First-principles data

Compound; System; Theory; Energy relative to the unstrained cell [meV/atom]; Mean in-plane stress, positive in tension [GPa]
scheelite-type RbReO₄; +1% biaxial strain in the (100) plane; GGA-PBEsol; 0.321; 0.272